Task: estimate the r2SCAN+rVV10 result for SnO2 (tin oxide) (space group I-43m, no. 217).
Answer: ΔE_f -1.38 eV per atom
When SnO2 (tetragonal, P42/mnm) is measured, the formation enthalpy is -580.7 kJ/mol, or -2.006 eV/atom (298 K).

Q: What does DFT (r2SCAN) give for the (100) face of Sc3S4 (scandium sulfide) (space group Cmmm, no. 65)?
A: The vacuum work function is 4.13 eV.